Simulation summary

According to DFT (PBEsol), a single Ag adatom on Ru(0001) under 1.5% of biaxial tension (remark: not checked against measurements) has a lowest hopping diffusion barrier of 0.081 eV.

According to DFT (PBEsol), a lone rhodium adatom on monolayer MoSe2 (remark: the same calculation in r2SCAN+rVV10 missed its lab check on barriers) has a lowest hopping diffusion barrier of 0.967 eV.

According to RPBE, a single Pb adatom on W(110) (remark: the same calculation in r2SCAN+rVV10 missed its lab check on barriers) has a lowest hopping diffusion barrier of 0.268 eV.

According to HSE06//r2SCAN+rVV10, an individual chlorine atom on otherwise adsorbate-free silicon (100) with rows of buckled dimers forming a p(2×2) structure (remark: the same calculation in r2SCAN+rVV10 missed its lab check on barriers) has a lowest hopping diffusion barrier of 1.321 eV and a hopping diffusion barrier along the second easiest direction of 1.672 eV.